near-interface Ga vacancy, Si3N4 on the polar faces of Al0.25Ga0.75N, 3.9 Å deep in Al0.25Ga0.75N from interface 2, the N-polar (000-1) face of Al0.25Ga0.75N in contact with Si3N4, 4-fold N coordinated / HISS (remark: one site in one model; the defect moves or rebonds away from this site; the same calculation in HSE06 missed its lab check) / thermodynamic charge-state transition energy (+4/+3) from the valence band top of Al0.25Ga0.75N 0.67 eV / thermodynamic charge-state transition energy (+3/+1) from the valence band top of Al0.25Ga0.75N 1.12 eV
adsorbate-free Ru (0001) facet, Hf atom (bonded to H, 6 C and 2 Cl, and to 3 Ru of the surface) of intact adsorbed HfCp2Cl2, adsorbed at a surface density of 0.99 × 10¹⁴ per cm² / RPBE ΔSCF on r²SCAN+rVV10 geometries (remark: not checked against measurements; partly dissociated, with a bond stretched by over 18%; less sure for a transition metal in a compound) / core-level Hf 4f7/2 binding-energy shift (relative to Hf bonded to 2 Cl and 10 C in gaseous HfCp2Cl2, after adding the adsorbate-free surface's work function) -1.67 eV
amorphous In-Ga-Zn oxide (In:Ga:Zn = 1:1:4), In atom (with a share of the trapped electrons; neighbours O at 2.04, 2.10 and 2.16 Å; nearest metal In at 2.77 Å; 2.69 Å from the defect) at interstitial H (charge -1; as a hydroxyl; nearest metals Zn at 2.5 Å, Zn at 2.5 Å, In at 2.7 Å, Zn at 2.7 Å and Zn at 2.8 Å) / LAK on r²SCAN geometries (remark: such values missed their lab check, which had only other elements; a learned potential made the glass; metals trap two of the electrons, and in HSE06 such forms are almost never as stable as charge +1; includes a lasting rearrangement of the glass) / ¹¹⁵In C_Q -295 MHz / asymmetry parameter η of the electric field gradient tensor 0.76
zincblende GaAs (F-43m), substitutional Sn on the Ga site neighboring substitutional N on the As site, charge 0, C3v symmetry, local vibrational mode: the 2nd highest of 2 / r2SCAN meta-GGA (remark: less sure, as it changed much with one k-point; may lie within the host's longitudinal optical band) / mode kinetic energy fraction on the defect N 0.64 / kinetic energy fraction of the mode localised on the largest contributor of the 3 Ga neighbours at 2.03 Å from the defect N 0.05 / kinetic energy fraction of the mode localized on the 2nd largest contributor of the 3 Ga neighbors at 2.03 Å from the defect N 0.05 / squared amplitude of the normalised mass-weighted eigenvector on a Ga atom 2.03 Å from the defect N, 3rd largest of 3 such values 0.05 / angle between ⟨111⟩ and the displacement of the defect N atom 0 deg
amorphous Ta2O5 with 4.7 OH per nm², surface Ta atom (bonded to 5 O, and to O of the adsorbate; 3.7 Å below the adsorbate-free surface's top heavy atom) beside intact adsorbed acetic acid, coverage 0.79 per nm² / PBEsol ΔSCF on r²SCAN+rVV10 geometries (remark: its lab check passed, but had no case like this; one small patch, and a learned potential made the glass; the surface is metastable, as it has a lower form; its calibration, in a metal, may not carry over; at best metastable, as a reacted form is lower; less sure for a transition metal in a compound) / Ta 4f7/2 BE (vs. E_vac of the adsorbate-free surface, one-point calibration to experiment) 30.34 eV
HfO2 (Pca21), Al on Hf's site next to Y on Hf's site, charge -1, spin 1/2, about C1 symmetry, nucleus: Hf with 7 O at 2.06 to 2.22 Å, 3.58 Å from the atom with the most spin / HSE06 hybrid DFT (remark: this charge is never the stable one; the electron may be partly the host's own) / N↑ − N↓ in the atom's Voronoi cell -0.002 electrons / d-orbital spin population in the atom's PAW sphere -0.001 electrons
O interstitial near the m-HfO2(001)/a-SiO2 interface, d = 5.4 Å from interface 2 into a-SiO2, bonding: 2 Si (q = 0), 2 Si (q = -2) / TASK (remark: one site in one model; the defect moves or rebonds away from this site; not converged with the cell's size; the same calculation in HSE06 missed its lab check) / U_eff (q = -1) -0.31 eV
ordered Hf0.5Zr0.5O2 (Pc), substitutional N on the O site neighboring substitutional Al on the Zr site, polar orthorhombic phase, Hf and Zr in alternate (001) planes, charge -1, spin 1/2, on the O site with 1 Hf and 2 Zr at a mean 2.11 Å, about C1 symmetry, nucleus: O with 2 Zr at 2.02 to 2.20 Å and 1 Hf at 2.12 Å, 2.7 Å from the atom with the most spin / HSE06 hybrid DFT / integrated p spin density inside the atomic PAW sphere 0.034 electrons